{"formula": "hexagonal Ta₂NbN₃", "sg": "P-6", "case": "under biaxial strain of -0.5% in the (10-10) plane", "xc": "PET-OMAD-S (machine-learned potential)", "mean atomic volume [A^3/atom]": 11.2}
{"formula": "rhombohedral FeCoSi₄", "sg": "R-3m", "xc": "rev-vdW-DF2", "density of states within about 0.2 eV of the Fermi energy [states/eV per atom]": 0.601}
{"formula": "Mg4TeO7", "sg": "F-43m", "case": "-2.4% biaxial strain in the (001) plane", "xc": "PBEsol", "ρ [g/cm3]": 3.571, "mean nearest-neighbour (NN) spacing [Å]": 1.908, "shortest Te nearest-neighbour distance [Å]": 1.962, "d_max from Te to its first coordination shell [Å]": 1.971, "out-of-plane strain ε_⊥ for the (001) orientation [%]": 3.404}
{"formula": "KLiTaNbO6", "sg": "R3", "xc": "MACE-MPA-0 (machine-learned potential)", "E_f [eV/atom]": -2.69}
{"formula": "tetragonal SnO₂", "sg": "I4/m", "case": "-1.6% strain applied along the [001] axis", "xc": "rigid-ion Morse (force field)", "E_strain [meV/atom]": 3.549, "uniaxial stress (tension positive) [GPa]": -4.753}
{"formula": "monoclinic Mg₂CdHgTe₄", "sg": "Cm", "case": "under biaxial strain of +1.5% in the (001) plane", "xc": "RPBE", "calculated lowest direct band-gap energy E_dir [eV]": 0.942}
{"formula": "PbSn", "sg": "P3m1", "xc": "PBEsol", "ρ [g/cm3]": 8.816, "mean nearest-neighbour (NN) spacing [Å]": 3.052, "lattice parameter along the a axis [Å]": 4.211, "lattice parameter c [Å]": 11.99, "average distance from the Sn site to the atoms in its nearest-neighbour shell [Å]": 3.029}
{"formula": "tetragonal KMgYN₂", "sg": "P-4m2", "case": "under an applied pressure of 3 GPa", "xc": "PBEsol", "lattice parameter along the a axis [Å]": 4.053, "lattice parameter c [Å]": 6.027, "ρ [g/cm3]": 3.024, "mean nearest-neighbour (NN) spacing [Å]": 2.358, "shortest Mg nearest-neighbour distance [Å]": 2.214, "d_max from Mg to its first coordination shell [Å]": 2.214}
{"formula": "GeSe₂", "case": "two-dimensional (2D) nanosheet", "xc": "rev-vdW-DF2", "vacuum work function [eV]": 5.63}
{"formula": "rhombohedral ordered Hf₀.₆Ti₀.₄N", "sg": "R-3m", "case": "under biaxial strain of -2.25% in the (0001) plane", "xc": "PET-OMAD-S (machine-learned potential)", "E_strain [meV/atom]": 13.72, "average in-plane stress (tensile positive) [GPa]": -9.670}
{"formula": "hexagonal ZnTe", "sg": "P6₄22", "xc": "PET-MAD-S 1.6 (machine-learned potential)", "lowest zone-center optical phonon frequency (negative if imaginary) [cm^-1]": 54.29}
{"formula": "trigonal ZrTa₂C₃", "sg": "P-3m1", "xc": "r2SCAN", "density of states within about 0.2 eV of the Fermi energy [states/eV per atom]": 0.265}
{"formula": "hexagonal GdHfMn₄", "sg": "P6₃/mmc", "xc": "PBE+U", "E_f [eV/atom]": 0.01}
{"formula": "tetragonal TiCoAgAl", "sg": "P4mm", "case": "-3.6% biaxial strain parallel to (001), zero out-of-plane strain", "xc": "PBE", "density of states within about 0.2 eV of the Fermi energy [states/eV per atom]": 0.869, "mean Fermi speed [10⁵ m/s]": 2.484, "E_strain [meV/atom]": 36.70, "average in-plane stress (tensile positive) [GPa]": -12.27}
{"formula": "TiMo2SnS8", "sg": "C2/m", "xc": "PBEsol", "lattice parameter along the a axis [Å]": 11.45, "lattice parameter b [Å]": 6.461, "lattice parameter c [Å]": 7.376, "ρ [g/cm3]": 4.355, "mean nearest-neighbour (NN) spacing [Å]": 2.414, "angle β between the conventional lattice vectors a and c [deg]": 120.7}
{"formula": "AlBN2", "sg": "R3m", "case": "+2% biaxial strain in the (0001) plane", "xc": "PBE", "lowest zone-center optical phonon frequency (negative if imaginary) [cm^-1]": 303.6}